Calculated properties

Task: estimate the r²SCAN+rVV10 result for one Sr adatom on defective free-standing monolayer 1T-PtSe$_{2}$ (one Pt vacancy) (at the saddle point for penetration through the sheet).
Answer: distortion energy of the sheet 1.47 eV

Q: What does PBEsol ΔSCF on r²SCAN+rVV10 geometries give for an N atom (in C6H18N3Ti; bonded to 2 C and Ti, and to Pd of the surface; one of 2 alike) of the adsorbed product of the step Ti(NMe2)4 → Ti(NMe2)3* + NMe2* on Pd(111) (clean surface) (coverage 0.95 × 10¹⁴ cm⁻²) (remark: not checked against measurements; the product may have lower forms)?
A: The N 1s BE shift vs. N bonded to 2 C and Ti in Ti(NMe2)4(g) (adsorbate-free surface WF added) is 0.64 eV.

Task: estimate the LAK with a full core hole on r²SCAN geometries result for an O atom (neighbours Ga at 1.94 Å (which has 3 O), Zn at 2.01 Å (4 O), Ga at 2.03 Å (4 O), Ga at 2.05 Å (5 O); 2.3 Å from the defect) at an O vacancy (charge 0; the missing O was bonded to 3 Ga; nearest metals Ga at 1.5 Å, Ga at 1.6 Å, Ga at 2.1 Å, Ga at 3.6 Å and Ga at 3.7 Å) in gallium zinc oxide (amorphous, 5 Ga per 1 Zn) (1 eV broadening, energies calibrated against the measured ZnO peak) (remark: such values missed their lab check; a learned potential made the glass).
Answer: leading-edge position of the O K-edge XAS at σ$_{abs}$ = 0.25 Mb 532.11 eV, center of gravity of the O K-edge absorption from 528 to 548 eV 538.90 eV, O K-edge NEXAFS peak position (1st of 5) 534.9 eV, energy of the 2nd of 5 maxima in the oxygen K-edge X-ray absorption spectrum 537.2 eV, energy of the 3rd of 5 absorption maxima at the oxygen K edge 539.8 eV and energy of the 4th of 5 peaks in the oxygen K-edge X-ray absorption spectrum 542.0 eV

Task: estimate the LC-ωPBE-D3(BJ)/SMD//B3LYP-D4 with no outer waters result for the aqueous conversion of [WO2(C7H4O3)(OH)(H2O)]⁻ (distorted octahedral, singlet, ligand bound by 1 carboxyl O and 1 phenolic O) to [WO2(C7H4O3)(OH)]⁻ (trigonal bipyramidal, singlet, ligand bound by 1 carboxyl O and 1 phenolic O) (balanced by liquid water; ligand, in any protonation state: salicylate) (remark: not checked against measurements).
Answer: Gibbs energy change under standard-state conditions at 25 °C -1.6 kJ mol⁻¹

Q: What does r²SCAN+rVV10//rev-vdW-DF2 give for the sublimation 1/2 Li2(C10H18N3)2(s) → LiC10H18N3(g) (C10H18N3 has SMILES CN(C)Cc1ccc(CN(C)C)[n-]1) (molecular solid, space group: P21/c, formula units per primitive cell: 4) (remark: the same calculation in rev-vdW-DF2 missed its lab check on differences between like compounds)?
A: The electronic energy change on sublimation (no vibrational terms) is 203.2 kJ mol⁻¹ and the heat of sublimation at 298 K (approximated as static energy − 2RT) is 198.2 kJ mol⁻¹.

Q: What does RPBE//rev-vdW-DF2 give for the reaction SiF2I2* → SiFI2* + F* on Si/Ti-terminated Ti5Si3(0001) (remark: the program warned about an electronic state; the barrier may be too low, as DFT didn't follow the whole path; it probably has a faster way to split)?
A: The transition-state energy referenced to the vapor-phase reactant is -1.11 eV.

Task: estimate the r2SCAN meta-GGA result for anion-doped polar o-Hf$_{0.5}$Zr$_{0.5}$O$_{2}$ with 3.12% of the anion sites occupied by N and 1.56% of the O sites vacant as charge compensation (epitaxially strained to the (001) plane of the polar phase at -2% biaxial strain, in its own lowest-energy orientation, single Hf$_{16}$Zr$_{16}$O$_{61}$N$_{2}$ SQS) (remark: not checked against measurements).
Answer: pseudocubic short-axis length 4.952 Å, median of the three pseudocubic lattice parameters 5.157 Å and maximum pseudocubic lattice parameter 5.286 Å

Q: What does PBE0-D3(BJ)//ωB97X-D3(BJ) give for the reactant complex of the gas-phase abstraction Ir(Me-amd)(CO)2 + H → Ir(CH3NC(CH2)NCH3)(CO)2 + H2 (doublet; Me-amd: N,N'-dimethylacetamidinate) (remark: not checked against measurements)?
A: The enthalpy relative to the separated reactants at 298 K is -137.4 kJ mol⁻¹.

Task: estimate the transition-state theory with Eckart tunneling on ωB97M-V//ωB97X-D3(BJ) result for the gas-phase abstraction Rh(MeCp)(chd) + O → Rh(cyclo[CH2CHCHCHCHCH])(MeCp) + OH (chd: 1,3-cyclohexadiene) (remark: not checked against measurements; in ωB97M-V at 300 °C it's limited by collisions, so only an upper bound; overstated, as the saddle lies below the reactants; the pair may be trapped as a complex).
Answer: log10 of the high-pressure-limit rate constant (cm³ molecule⁻¹ s⁻¹) at 100 °C -9.2, log10 of the high-pressure-limit rate constant (cm³ molecule⁻¹ s⁻¹) at 200 °C -9.2, log10 of the high-pressure-limit rate constant (cm³ molecule⁻¹ s⁻¹) at 300 °C -9.2 and log10 of the high-pressure-limit rate constant (cm³ molecule⁻¹ s⁻¹) at 400 °C -9.1

Q: What does r2SCAN meta-GGA give for a Zn atom (bonded to 4 O; to 5 O without the defect; 3.41 Å from the defect) at interstitial H (charge -1; as H on metal; nearest metals Zn at 1.5 Å, Zn at 1.8 Å, Zn at 1.9 Å, Zn at 2.9 Å and Zn at 3.4 Å) in amorphous In-Ga-Zn oxide (In:Ga:Zn = 2:1:3) (remark: such values missed their lab check; a learned potential made the glass; usually not the lowest form at this charge; includes a lasting rearrangement of the glass; the sign means little, as η is near 1)?
A: The nuclear quadrupole coupling constant C_Q of ⁶⁷Zn is 30.2 MHz and the η$_{Q}$ is 1.

Task: estimate the DD-PBE0 on HSE06 geometries result for a Tc dopant on an Al site in wurtzite AlN (P6$_{3}$mc, hexagonal) (charge -1, spin 5/2, about C3v symmetry, nucleus: Al with 4 N at 1.89 Å, 5.05 Å from the atom with the most spin).
Answer: aluminum-27 nuclear quadrupole coupling eQV_zz/h 0.75 MHz and atomic spin population (Voronoi partitioning) 0.005 electrons

Task: estimate the transition-state theory on rev-vdW-DF2//r²SCAN+rVV10 result for the etch step (*O)2Si(OH)2 + HF(g) + HF(g) → (*O)2SiF(OH) + HF(g) + H2O(g) (HF replacing OH, with a second HF as the proton's relay) on hydroxylated α-quartz SiO$_{2}$(0001) with 9.7 geminal silanols per nm² (periodic surface cell, 1.44 nm² in area) (remark: r2SCAN+rVV10 missed its lab check on barriers; the products lie above the transition state).
Answer: log10 of the rate constant (s⁻¹) from the adsorbed state at 25 °C -2.0, log10 of the rate constant (s⁻¹) from the adsorbed state at 250 °C 3.9 and log10 of the rate constant (s⁻¹) from the adsorbed state at 600 °C 7.0

Q: What does LAK ΔSCF on r²SCAN geometries give for a Zn atom (neighbours O at 1.89, 1.95, 1.97 and 2.00 Å; nearest metal Zn at 2.77 Å) in indium zinc oxide (amorphous, 1 In per 3 Zn) (melt-quench model no. 5, without defects) (remark: not checked against measurements; a learned potential made the glass)?
A: The ΔBE(Zn 2p) relative to the Zn mean in the defect-free film is -0.06 eV.

Q: What does DD-PBE0 on HSE06 geometries give for the C–Hf complex (C$_{O}$–Hf$_{Zr}$) in monoclinic ZrO$_{2}$ (charge +1, spin 1/2, on the O site with 3 Zr at a mean 2.09 Å, about C1 symmetry, nucleus: Zr with 7 O at 2.04 to 2.29 Å, 3.15 Å from the atom with the most spin) (remark: the isotropic part is numerically unsure by about 3 MHz; the isotropic part lacks core polarization)?
A: The ⁹¹Zr Fermi contact term A$_{iso}$ is -16.7 MHz.

Task: estimate the r²SCAN+rVV10//rev-vdW-DF2 result for HfHCp adsorbed on Hf/N-terminated HfN(100) (remark: the same calculation in rev-vdW-DF2 missed its lab check).
Answer: formation energy relative to Hf(s), CH$_{4}$(g) and H$_{2}$(g) 4.32 eV

Task: estimate the HSE06-D3(BJ)//r²SCAN+rVV10 result for the reaction Al(acac)3* → Al vacancy + Al(acac)3(g) at a top Al atom (originally bonded to 6 F) on α-AlF$_{3}$(01$\bar{1}$2) at its sixfold-coordinated site (periodic surface cell, 1.92 nm² in area) (remark: not checked against measurements; a state may be metastable; crowded by its periodic images).
Answer: desorption energy of the volatile etch product 4.57 eV

Q: What does r²SCAN+rVV10 give for an O atom (bonded to H and C, and to Zn of the surface; donating an H bond to O) of intact adsorbed MeOH on fluorinated wurtzite ZnO(10-10), with 11.9 F per nm² (coverage 0.75 per nm²) (remark: the surface is metastable, as it has a lower form)?
A: The O–H bond length is 1.00 Å, the O–C bond length is 1.44 Å, the O–Zn(surf) bond length is 2.02 Å, the H···O distance of the donated hydrogen bond is 1.61 Å and the height relative to the topmost heavy atom of the surface before adsorption is 0.0 Å.

Task: estimate the optB86b-vdW result for a bilayer of WSiGeN4 (N-Si-N-W-N-Ge-N from the bottom) sliding from AbBcBbA BaAcAaB to AbBcBbA CbBaBbC stacking (anion positions in capital letters, lowest atomic plane first) (remark: not checked against measurements).
Answer: cell parameter a (kept at the isolated-layer value) 2.957 Å, electrostatic potential step change (top − bottom, in vacuum) 96.1 mV, 2D ferroelectric polarization (half the magnitude of the out-of-plane dipole change per area on switching) 0.425 pC/m and peak interlayer shear stress (out of AbBcBbA BaAcAaB stacking) 1135 MPa

Task: estimate the r²SCAN+rVV10 on r²SCAN geometries result for an excess Co atom in non-crystalline Y$_{2}$Si$_{2}$O$_{7}$ (charge state +2, averaged over cells) (remark: not checked against measurements; a learned potential made the glass; a lower path may be missing).
Answer: E$_{m}$ for migration 10 Å away from the lowest-energy site 2.44 eV

Q: What does HSE06 hybrid DFT give for Ca on Ga's site next to In on Ga's site in β-Ga2O3 (C2/m) (charge 0, spin 1/2, on the Ga site with 6 O at a mean 2.00 Å and the Ga site with 6 O at a mean 2.00 Å, about C1 symmetry, nucleus: O with 2 Ga at 1.90 to 2.06 Å and 1 Ca at 2.32 Å, with the most spin)?
A: The isotropic hyperfine parameter a for ¹⁷O is -54.9 MHz, the axial component of the ¹⁷O hyperfine tensor, (A∥ − A$_{iso}$)/2 is -126 MHz, the C$_{Q}$(¹⁷O) is -14.2 MHz, the quadrupolar asymmetry parameter η$_{Q}$ is 0.58, the atomic spin population (Voronoi partitioning) is 0.851 electrons and the spin-up minus spin-down s occupation in the atom's PAW sphere is 0.013 electrons.

Task: estimate the r²SCAN-D4/SMD//B3LYP-D4 with no outer waters and a literature proton hydration energy result for the aqueous equilibrium [Ni(C10H13N2O8)]⁻ + H2O ⇌ [Ni(C10H12N2O8)(H2O)]²⁻ + H⁺ (ligand, in any protonation state: ethylenediaminetetraacetate) (remark: the same calculation in ωB97M-V/SMD missed its lab check; the method's mean absolute error on like measurements is 4.0 log units; a species may have a lower form).
Answer: acidity constant pK_a at 25 °C 4.2

Q: What does r²SCAN+rVV10 give for the reaction Si-O + CH3OH → Si-OCH3 + H-O of one molecule with one Si-O bond in carbon-doped oxide (SiCOH) with one CH3 for every three Si (amorphous Si$_{30}$C$_{10}$O$_{55}$H$_{30}$ model) (product structure from scission of a representative 1.62 Å bond in a 136° Si–O–Si bridge, target Si originally bound to 4 O, departing O to 2 Si) (remark: the glass is a bond-switching model)?
A: The r(Si_attacked–O_leaving) is 3.64 Å, the distance between the attacked Si and the O of the molecule is 1.62 Å, the distance between the O of the molecule and the transferred H is 1.49 Å and the distance of the transferred hydrogen atom from the leaving oxygen atom is 0.99 Å.

Q: What does PBEsol on HSE06 geometries give for the La–W complex (La$_{Hf}$–W$_{Hf}$) in HfZrO$_{4}$ (Pc, monoclinic) (polar orthorhombic phase, Hf and Zr in alternate (001) planes, charge -2, spin 3/2, about C1 symmetry, nucleus: Hf with 7 O at 2.03 to 2.28 Å, 3.78 Å from the atom with the most spin)?
A: The atomic spin population (Voronoi partitioning) is 0.012 electrons.

Task: estimate the r²SCAN+rVV10 result for initially clean Ta(110) after adsorption of 26.1 O atoms per nm² (periodic surface cell, 0.92 nm² in area) (remark: a rebuilt layer, which a real surface needn't reach; from a provisional projection).
Answer: average ICOHP of the intact Ta–Ta back bonds before surface modification, for a lifted surface Ta that binds 5 added O -2.39 eV and ⟨ICOHP⟩ of intact backbonds to Ta after modification (lifted surface Ta bound to 5 added O) -0.23 eV